Computed values

Formula & System & Method & Remark & Result \\
\hline
model native oxide of Mo: a-MoO₃, 4.1 OH nm⁻² & MoCl5 adsorbed on a full inhibitor layer of butylphosphonic acid (bound by BuPO3H2 + OH* → PC4H10O3* + H2O; 3.4 per nm²), less one molecule per cell,, supercell area 1.46 nm², p_gas = 10 Pa & transition-state theory on r²SCAN+rVV10 & not checked against measurements; one patch of a glass that a learned potential made; the reference layer relaxed to a lower form; with estimated vibrations & log10(θ) at adsorption-desorption equilibrium for the intact molecule, 400 °C, reactions ignored -6.4 \\
amorphous SiO₂ surface with an OH density of 4.1 nm⁻² & dicarbonyl(cyclopentadienyl)cobalt adsorbed on a full inhibitor layer of (dimethylamino)trimethylsilane (bound by SiMe3(NMe2) + H* → SiC3H9* + C2H7N; 2.8 per nm²), less one molecule per cell,, supercell area 1.45 nm², p_gas = 10 Pa & transition-state theory on optB88-vdW//r²SCAN+rVV10 & not checked against measurements; one patch of a glass that a learned potential made; the slab has a lower form; with estimated vibrations & log10(θ) at adsorption-desorption equilibrium for the intact molecule, 250 °C, reactions ignored -6.0 \\
bare TiN(100) & dicarbonyl(cyclopentadienyl)(ethyl)ruthenium adsorbed on a full inhibitor layer of butanethiol (bound by BuSH → C4H9S* + ½ H2; 5.6 per nm²), 1.78 nm² cell, gas at 10 Pa & transition-state theory on rev-vdW-DF2//r²SCAN+rVV10 & not checked against measurements; its electronic state is in doubt; the reference layer relaxed to a lower form; with estimated vibrations & log10(θ) at adsorption-desorption equilibrium for the intact molecule, 250 °C, reactions ignored -11.8 \\
Cu (111), bare & (ethylcyclopentadienyl)(pyrrolyl)ruthenium adsorbed on a full inhibitor layer of aniline (bound by aniline → C6H6N* + ½ H2; 5.4 per nm²), supercell area 1.48 nm², p_gas = 10 Pa & transition-state theory on rev-vdW-DF2//r²SCAN+rVV10 & not checked against measurements; with estimated vibrations & log10(θ) at adsorption-desorption equilibrium for the intact molecule, 250 °C, reactions ignored -10.4 \\